Calculated properties

Calculations on substitutional cerium on the aluminum site (Ce_Al) in magnesium aluminate spinel [Fd-3m] with G0W0@r²SCAN + r²SCAN relaxation energies (remark: less sure for a partly filled d or f shell; the host's gap may be too narrow; not converged with the cell's size; not checked against measurements) yield a (+1/0) CTL above the VBM of 4.49 eV.
Calculations on an adatom of Al on the S face on free-standing monolayer WSSe (Janus 2H) with r²SCAN+rVV10+SOC (remark: depends on the cell's size; such values missed their lab check) yield a (0/-1) CTL above the VBM of 2.02 eV, a (0/-1) CTL below the CBM of -0.44 eV and a (0/-1) charge transition level relative to the vacuum level of -3.40 eV.
Calculations on the platinum interstitial (Pt_i) in alpha-alumina [R-3c] (net spin 1 μB at charge +3 and 0 μB at charge +2) with DFT (r2SCAN) (remark: the same atoms are lower as another defect; this method missed its lab check) yield a (+3/+2) CTL above the VBM of 2.05 eV and a (+3/+2) CTL below the CBM of 5.10 eV.
Calculations on the platinum interstitial (Pt_i) in ordered InAs0.25P0.75 [P-43m] (an ordered alloy) with hybrid DFT (HSE06) (remark: a lower state may be missing; spin-orbit coupling matters here, and is left out; less sure for a partly filled d or f shell; this method missed its lab check) yield a (+1/0) CTL above the VBM of 0.35 eV and a (+1/0) CTL below the CBM of 0.80 eV.
With HISS, we obtain for a complex of substitutional lutetium on the hafnium site and substitutional lutetium on the hafnium site (Lu_Hf–Lu_Hf) in monoclinic hafnium oxide [P21/c] (net spin 0 μB at charge 0 and 1 μB at charge -1, in a metastable form at charge -1) (remark: one charge is never the lowest (negative U); this method missed its lab check) a (0/-1) CTL above the VBM of 1.99 eV and a (0/-1) CTL below the CBM of 4.58 eV.
Calculations on a complex of substitutional zirconium on the lanthanum site and substitutional yttrium on the lanthanum site (Zr_La–Y_La) in hexagonal lanthanum oxide (in its lowest form at each charge) with hybrid DFT (HSE06) (remark: its two charges lie on unlike sites or axes; not checked against measurements) yield a (+1/-1) CTL above the VBM of 4.76 eV, a pressure coefficient of ε(+1/-1) − EV of 11 meV/GPa and a pressure dependence of the (+1/-1) level depth below EC, d(EC − ET)/dP of -6 meV/GPa.
With HISS, we obtain for a nitrogen vacancy (V_N) in c-boron nitride (net spin 1 μB at charge 0 and 0 μB at charge -1) (remark: this method missed its lab check) a (0/-1) CTL above the VBM of 5.22 eV and a (0/-1) CTL below the CBM of 1.43 eV.
With HISS, we obtain for substitutional lanthanum on the calcium site (La_Ca) in cubic calcium fluoride (net spin 1 μB at charge 0 and 0 μB at charge -1, in a metastable form at charge 0) (remark: this method missed its lab check) a (0/-1) CTL above the VBM of 9.45 eV and a (0/-1) CTL below the CBM of 1.14 eV.
With r²SCAN with HSE06 band edges, we obtain for the gold interstitial (Au_i) in boron carbide [Cm] (remark: a lower state may be missing; spin-orbit coupling matters here, and is left out; less sure for a partly filled d or f shell; the host's gap may be too narrow) a (-2/-3) CTL above the VBM of 2.65 eV and a (-2/-3) CTL below the CBM of 1.14 eV.
With DFT (r2SCAN), we obtain for a complex of the hydrogen interstitial and a carbon self-interstitial (H_i–C_i) in carbon [Fd-3m] (net spin 1 μB at charge 0 and 0 μB at charge -1) (remark: this method missed its lab check) a (0/-1) CTL above the VBM of 3.70 eV and a (0/-1) CTL below the CBM of 0.66 eV.
With DD-RSH-CAM, we obtain for substitutional fluorine on the oxygen site (F_O) in distorted-rutile niobium dioxide [I41/a] (on the 16f site with 3 Nb neighbours at a mean 2.08 Å) (remark: a lower state may be missing; a less sure level; may be too shallow; this method missed its lab check) a (+1/0) CTL above the VBM of 1.13 eV and a (+1/0) CTL below the CBM of 0.40 eV.
Calculations on the chlorine interstitial (Cl_i) in zircon-type ZrSiO4 with DD-RSH-CAM (remark: a lower state may be missing; this method missed its lab check) yield a (+4/+3) CTL above the VBM of 1.42 eV, a (+4/+3) CTL below the CBM of 6.58 eV, a (+3/+1) CTL above the VBM of 2.73 eV, a (+3/+1) CTL below the CBM of 5.26 eV, a (+1/0) CTL above the VBM of 3.49 eV and a (+1/0) CTL below the CBM of 4.51 eV.